Computed values

Within G0W0@ωB97X-D3(BJ)//ωB97X-D3(BJ), gaseous SiF3(OCH2CF3) (name: trifluoro(2,2,2-trifluoroethoxy)silane) is found to have a vertical ionization energy from occupied level 1 (counted from the HOMO, degenerate levels as one) of 12.9 eV, a vertical ionization energy from occupied level 2 (counted from the HOMO, degenerate levels as one) of 13.6 eV, a vertical ionization energy from occupied level 3 (counted from the HOMO, degenerate levels as one) of 15.6 eV, a vertical ionization energy from occupied level 4 (counted from the HOMO, degenerate levels as one) of 15.9 eV, a vertical ionization energy from occupied level 5 (counted from the HOMO, degenerate levels as one) of 16.1 eV and a vertical ionization energy from occupied level 6 (counted from the HOMO, degenerate levels as one) of 16.5 eV.

gaseous AlMe(NHtBu) (name: (tert-butylamido)(methyl)aluminium) was studied in G0W0@ωB97X-D3(BJ)//ωB97X-D3(BJ) (remark: not checked against measurements), where its vertical ionization energy from occupied level 1 (counted from the HOMO, degenerate levels as one) equals 7.4 eV, its vertical ionization energy from occupied level 2 (counted from the HOMO, degenerate levels as one) equals 8.9 eV, its vertical ionization energy from occupied level 3 (counted from the HOMO, degenerate levels as one) equals 10.5 eV, its vertical ionization energy from occupied level 4 (counted from the HOMO, degenerate levels as one) equals 10.9 eV, its vertical ionization energy from occupied level 5 (counted from the HOMO, degenerate levels as one) equals 11.8 eV and its vertical ionization energy from occupied level 6 (counted from the HOMO, degenerate levels as one) equals 12.1 eV.

Within G0W0@ωB97X-D3(BJ)//ωB97X-D3(BJ), gaseous Se(NEtMe)(OH) (name: (ethylmethylamido)(hydroxo)selenium) is found to have a vertical ionization energy from occupied level 1 (counted from the HOMO, degenerate levels as one) of 8.7 eV, a vertical ionization energy from occupied level 2 (counted from the HOMO, degenerate levels as one) of 9.2 eV, a vertical ionization energy from occupied level 3 (counted from the HOMO, degenerate levels as one) of 11.1 eV, a vertical ionization energy from occupied level 4 (counted from the HOMO, degenerate levels as one) of 12.6 eV, a vertical ionization energy from occupied level 5 (counted from the HOMO, degenerate levels as one) of 12.8 eV and a vertical ionization energy from occupied level 6 (counted from the HOMO, degenerate levels as one) of 13.2 eV.

gaseous Si(OH)(OEt)2 (name: diethoxo(hydroxo)silicon) was studied in G0W0@ωB97X-D3(BJ)//ωB97X-D3(BJ) (remark: not checked against measurements), where its vertical ionization energy from occupied level 1 (counted from the HOMO, degenerate levels as one) equals 7.9 eV, its vertical ionization energy from occupied level 2 (counted from the HOMO, degenerate levels as one) equals 10.8 eV, its vertical ionization energy from occupied level 3 (counted from the HOMO, degenerate levels as one) equals 11.3 eV, its vertical ionization energy from occupied level 4 (counted from the HOMO, degenerate levels as one) equals 11.5 eV, its vertical ionization energy from occupied level 5 (counted from the HOMO, degenerate levels as one) equals 11.8 eV and its vertical ionization energy from occupied level 6 (counted from the HOMO, degenerate levels as one) equals 12.7 eV.